| compound | space group | system | method | remark | result |
|---|---|---|---|---|---|
| rhombohedral Li₂TeI₆ | #148 | - | HSE06+D3 | - | density ρ 4.646 g/cm³; mean NN distance 2.941 Å; a-axis length 7.291 Å; lattice parameter c 21.03 Å; mean Li-site bond distance (CN = 3) 2.968 Å |
| Cd3HgS2Se2 | R3m | +2.25% shear strain between [0001] and [11-20] | PET-OMat-S (machine-learned potential) | - | strain-induced change in total energy 0.570 meV/atom; τ 0.299 GPa |
| LuCoH6 | R-3m | +2.25% biaxial strain in the (0001) plane, other dimensions held | PBEsol+DMFT | - | computed energy gap 1.19 eV |
| triclinic Ag₂HgPbS₂TeSe | #1 | - | DFT-LDA | doubtful: it includes the strain energy of another functional's geometry | ΔHf -0.10 eV/atom |
| WRuCoNi | Pmmm | +3% biaxial strain in the (001) plane, other dimensions held | PET-OMat-S (machine-learned potential) | - | strain-induced change in total energy 40.26 meV/atom; avg. in-plane stress (+ = tension) 15.82 GPa |
| LaPt2Si | R-3m | - | PET-OMAD-S (machine-learned potential) | - | lowest zone-center optical phonon frequency (negative if imaginary) 72.55 cm^-1 |
| rhombohedral CoIr₃Sb₄Te₄ | #146 | -2.4% biaxial strain in the (0001) plane | SCAN+rVV10 | - | strain-induced change in total energy 22.22 meV/atom; avg. in-plane stress (+ = tension) -7.333 GPa |
| hexagonal Ta₂Mo₃C₂N₃ | #187 | - | HSE | - | V/N 10.4 Å³/atom |
| NiGeO3 | R-3 | - | r²SCAN | - | a-axis length 4.924 Å; lattice parameter c 13.70 Å; density ρ 6.213 g/cm³; mean NN distance 1.893 Å |
| monoclinic Y₂Br₄ICl | #8 | - | HSE06+D3 | - | mean Y-site bond distance (CN = 6) 2.807 Å |
| KHS | P1 | - | r²SCAN | - | V/N 21.5 Å³/atom |
| tetragonal HfPdCuSi₂ | #119 | - | GGA-PBEsol | - | V/N 14.6 Å³/atom |
| Ni3In2Ge | P6/mmm | - | r²SCAN | - | lowest zone-center optical phonon frequency (negative if imaginary) -32.17 cm^-1 |
| cubic Hf₃Bi | #223 | - | PET-OMAD-S (machine-learned potential) | - | V/N 21.7 Å³/atom |
| monoclinic Tl₂In₃Br₃I₂ | #12 | - | GGA-PBEsol | - | V/N 36.7 Å³/atom |
| B3P2Sb | P3m1 | -1% biaxial strain in the (0001) plane | GGA-PBEsol | - | lowest zone-center optical phonon frequency (negative if imaginary) 121.8 cm^-1; lattice thermal conductivity (κxx + κyy + κzz)/3 at 300 K 161.5 W/(m K); lattice contribution to the thermal conductivity normal to the c axis at 300 K 200.2 W/(m K); κL,c(300 K) 83.95 W/(m K); lattice thermal conductivity (κxx + κyy + κzz)/3 at 300 K with one isotope per element 186.3 W/(m K) |
| 1T-NbSe2 | P-3m1 | - | r2SCAN+D3(BJ) | without LO-TO splitting | highest Γ-point phonon frequency 311 cm^-1 |
| Li2Na2SeTe | P4mm | - | r²SCAN | - | V/N 24.2 Å³/atom |
| tetragonal AlB₂N₂P | #119 | +3% uniaxial strain along [110], other dimensions held | sX-LDA | - | computed smallest valence-to-conduction band gap at the same k-point 1.872 eV |
| GdGaO3 | C2/m | - | GGA-PBEsol | - | V/N 12.6 Å³/atom |
| Hg3SnSeTe3 | P4/mmm | - | DFT-LDA | - | V/N 26.5 Å³/atom |
| monoclinic CaGeI₄ | #12 | - | RS-DDH | - | computed energy gap 3.44 eV |
| 1T-HfS₂ | - | -4.5% uniaxial strain along [11-20] | rev-vdW-DF2 | - | V/N 21.3 Å³/atom |
| Ti2ZrZn3 | P4/mmm | on the lattice of Ti2NbZn3 | GGA-PBEsol | - | density of states within about 0.2 eV of the Fermi energy 0.909 states/eV per atom; directionally averaged bare plasma frequency 5.036 eV; ωp (basal plane) 5.536 eV; free-carrier plasma energy in the c direction 3.846 eV; directionally averaged resistivity–mean free path product 8.428 10⁻¹⁶ Ω m²; ρλ figure of merit for basal-plane transport 6.771 10⁻¹⁶ Ω m² |
| tetragonal PtNi₂Co₃ | #123 | - | OFR2 | - | computed energy gap 0.00 eV |
| tetragonal BeCu₂I₄ | #121 | - | MACE-MPA-0 (machine-learned potential) | - | ΔHf -0.47 eV/atom |
| CoPt2Si6 | P-3m1 | - | PET-OMat-S (machine-learned potential) | - | Voigt–Reuss–Hill shear modulus 32.64 GPa; E_Hill 91.32 GPa; elastic constant C11 203.0 GPa; elastic constant C12 113.3 GPa; elastic constant C13 127.0 GPa; elastic constant C33 216.0 GPa |
| orthorhombic Hf₃BN₂ | #71 | -2.25% biaxial strain in the (001) plane, other dimensions held | GGA-PBEsol | without LO-TO splitting | highest Γ-point phonon frequency 712 cm^-1 |
| NaMgBN2 | I-4m2 | - | BLYP | without LO-TO splitting | highest Γ-point phonon frequency 1640 cm^-1 |
| Ca2Pd3Ga | R-3m | - | SevenNet-0 (machine-learned potential) | - | elastic constant C44 20.44 GPa; Hill-averaged Poisson ratio 0.368; longitudinal sound speed in the polycrystalline material 4.289 km/s; transverse acoustic velocity vT in polycrystalline form 1.957 km/s; Debye temperature derived from elastic moduli 245.3 K |
| triclinic KGaGeSeS₃ | #1 | - | AM05 | - | computed energy gap 2.51 eV |
| monoclinic SrO₂ | #15 | -1.5% biaxial strain in the (001) plane | DD-RSH-CAM | - | computed smallest valence-to-conduction band gap at the same k-point 7.762 eV |